DFT results

indium phosphide (InP) was studied in DFT (r2SCAN), where its computed least direct gap equals 1.03 eV. Experiment gives InP (F-43m) a band gap of 1.34 eV (zinc blende, 300 K).

Within phonons at Γ and the response to a field (r2SCAN), tetragonal AuAlSi2As4 (space group I-4) (temperature: 600, bands: hse06, carriers: electrons, doping: 19) is found to have a static permittivity, as AMSET was given it of 15.7 and a polar phonon's effective energy of 41 meV.

Within r2SCAN, from the Fermi surface, orthorhombic intermetallic YPd (space group Cmcm) is found to have a mean plasma frequency of 4.76 eV.

Within DFT (r2SCAN), the (101) orthorhombic CaGdTiTaO7 surface (space group Imma) is found to have a surface energy of 1.3 J/m2.

the (120) orthorhombic Al3SbTe3 surface (space group Pmm2) (alternative slab cut) was studied in r2SCAN+rVV10, where its surface energy equals 0.6 J/m2.

Within DFT (r2SCAN), trigonal Ti4Ge2N7 (space group P-3m1) is found to have a contrast of the reflectance between polarisations at 555 nm of 0 points.

Within DFT (r2SCAN), rhombohedral calcium aluminum zirconium nitride (Ca2Al3Zr14N19) (space group R3m) is found to have a density of 6.16 g/cm³, an energy above competing phases of 23 meV/atom, a cohesive energy of 6.73 eV/atom and a states at Fermi level of 0.11 per eV per atom.

Pt5InBi (space group P4/mmm) was studied in DFT (r2SCAN), where its volume equals 18 Å³/atom.

ZnGa2O4 (space group P4122) was studied in DFT (r2SCAN), where its bulk modulus equals 207 GPa. When ZnGa2O4 (spinel, Fd-3m) is measured, the bulk modulus is 233 GPa.

Within DFT (r2SCAN), monoclinic erbium chloride (ErCl3) (space group C2/m) is found to have a density of 3.88 g/cm³ and an energy above competing phases of 8 meV/atom. When ErCl3 (monoclinic, C2/m) is measured, the density is 3.77 g/cm³ (298 K, X-ray density).

Within DFT (r2SCAN), trigonal intermetallic SmLu2Bi3 (space group P-3m1) is found to have a density of 10.09 g/cm³, an energy above competing phases of 3 meV/atom and a states at Fermi level of 0.12 per eV per atom.

Within hybrid DFT (HSE06), orthorhombic InSI (space group Pbca) is found to have a volume of 39 Å³/atom.